DFT results

According to r²SCAN+rVV10 shifted to the HSE06 gap, AuCuRb$_2$S$_2$ [C2/m] has a calculated energy difference ΔE (absorption onset minus band gap) of 0.03 eV, an E$_{onset}$ (direct absorption, α = 10/μm) of 2.45 eV, an absorption coefficient at 589 nm from direct transitions of 0.00 per μm and an ideal solar cell efficiency for a 0.5 μm thick absorber with direct absorption only of 15.5 %.
According to r²SCAN, Sn$_4$AgCu$_3$Ca$_2$ [P$\bar{4}$m2] has an interband contribution to ε$_2$ at 3 eV of 13 and an interband contribution to ε$_2$ at 5 eV of 5.5.
According to r²SCAN+SOC, C$_{24}$H$_{32}$N$_6$O$_2$S$_4$ [P$\bar{1}$] has a magnitude of the valence-band spin splitting of 0.00 meV, a valence-band linear Rashba/Dresselhaus spin-splitting coefficient of 0.00 eV Å, a conduction-band spin splitting of 0.00 meV and a CB spin-splitting coefficient α of 0.00 eV Å.
According to r²SCAN, IrCo$_2$Pa [P4/mmm] has a ħω_p (intraband, unscreened) of 5.07 eV, a smallest principal value of unscreened ħω_p of 5.00 eV, a lowest plasmon energy of 16.19 eV, a total solar absorptance of an opaque surface of 46 %, a T$_{lum}$ (film thickness 10 nm) of 15 % and a hyperbolic bandwidth of 0.00 eV.
At the r²SCAN level, ordered Ga$_{0.25}$Al$_{0.75}$N [P$\bar{4}$3m] shows a Pugh's ductility index (B/G) of 1.64, a P-wave velocity V$_P$ of 9.66 km/s, a v$_t$ of 5.60 km/s, a Debye-averaged speed of sound of 6.22 km/s, a θ$_{Debye}$ of 841 K and a κ$_{min}$ of 2.4 W m⁻¹ K⁻¹.
According to r²SCAN, Ga$_2$Pt$_2$La [P4/nmm] (remark: elastically unstable) has an elastic constant C$_{11}$ of 156 GPa, an elastic constant C$_{12}$ of 88.1 GPa, an elastic constant C$_{13}$ of 127 GPa, an elastic constant C$_{33}$ of 157 GPa, an elastic constant C$_{44}$ of 36.9 GPa and an elastic constant C$_{66}$ of -19.5 GPa.
At the r²SCAN level, Hf$_4$CN$_3$ [R$\bar{3}$m] shows a real part ε$_1$ of the complex permittivity for 633 nm light of -11 and an imaginary part of the dielectric constant at a wavelength of 633 nm of 1.8.
According to r²SCAN, Zn$_2$CuY$_3$ [Cmmm] has an optical reflectivity R at 450 nm of 43 %, an optical reflectivity R at 550 nm of 45 %, an optical reflectivity R at 633 nm of 48 % and an optical reflectivity R at 650 nm of 48 %.